| compound | symmetry | theory | remark | magnetic moment per atom [μB per atom] |
|---|---|---|---|---|
| triclinic TcCu₈Tl₂₃Br₄₈ | P-1 | r2SCAN+U+rVV10 | the magnetic order is undecided | 0.04 |
| cubic Al₄Zn₃Ba₄Si₁₆ | P-43n | DFT (r2SCAN) | - | 0.00 |
| alpha-LiSiON | - | DFT (r2SCAN) | - | 0.00 |
| rhombohedral Hf₆NiTe₈ | R-3 | DFT (r2SCAN) | - | 0.00 |
| orthorhombic Ni₂La₅Si₃ | Cmcm | DFT (r2SCAN) | - | 0.00 |
| cubic CoTiSi | F-43m | DFT (r2SCAN) | - | 0.33 |
| monoclinic Sn₂Ga₁₄In₁₃P₂₇ | Pm | r2SCANh | - | 0.00 |
| cubic GaSc₃As₄ | P-43m | DFT (r2SCAN) | - | 0.00 |
| orthorhombic Y₃SrSi₄ | Pmmn | r2SCAN+rVV10 | - | 0.00 |
| tetragonal Bi₅Sc₉O₅ | P4/n | r2SCAN+rVV10 | - | 0.00 |
| Re5Ge3 | I4/mcm | DFT (r2SCAN) | - | 0.00 |
| hexagonal V₃In₂Cl₈ | P6₃mc | r2SCAN+rVV10 | the magnetic order is undecided | 0.00 |